{"compound": "clean C54-TiSi₂(001)", "system": "C atom (bonded to H and 2 C; one of 4 alike) of intact adsorbed RuCp2, coverage 0.64 per nm²", "method": "RPBE ΔSCF on r2SCAN+rVV10 geometries", "remark": "its lab check passed, but had no case like this; the thin slab distorts; the surface is metastable, as it has a lower form; partly dissociated, with a bond stretched by over 18%; a charge-transfer final state, so the main line may lie higher", "core-level C 1s binding energy (from the Fermi level, calibrated to one measured line) [eV]": 284.12}